formula  case  method  quadrupole coupling eQVzz/h of ¹¹⁵In [MHz]  net spin on the atom (in its Voronoi cell) [electrons]
c-indium oxide  N–Al defect pair (NO–AlIn), charge +2, spin 1/2, on the In site with 6 O at a mean 2.19 Å, about C1 symmetry, nucleus: In with 5 O at 2.16 to 2.19 Å and 1 N at 2.53 Å, 2.53 Å from the atom with the most spin  PBEsol on HSE06 geometries  144  -0.003